Computed values

| formula | space group | functional | volume [Å³/atom] |
|---|---|---|---|
| Li₈Si | I4/mmm | PET-OMAD-S (machine-learned potential) | 17.2 |
| Y₃Ni₂Au₃ | P6̄2m | GGA-PBEsol | 19.3 |